Computed values

Calculations on a SiSe2 (110)/CdP2 (100) stack, fit 2 with r²SCAN+rVV10 with HSE06 band edges yield a valence band discontinuity ΔE_v (positive if higher in SiSe2) of -1.54 eV and a conduction band discontinuity ΔE_c (positive if higher in SiSe2) of -1.00 eV. Calculations on a Sr2In2O5 (100)/MgO (100) stack with r²SCAN+rVV10 with HSE06 band edges yield a valence band discontinuity ΔE_v (positive if higher in Sr2In2O5) of 2.51 eV and a conduction band discontinuity ΔE_c (positive if higher in Sr2In2O5) of -1.88 eV.